Simulation summary

## gaseous InH3(C2H4)⁻, doublet, anion of: (ethylene)trihydridoindium
ωB97X-D3(BJ) results
Hirshfeld spin population on the ethylene ligand: 0.85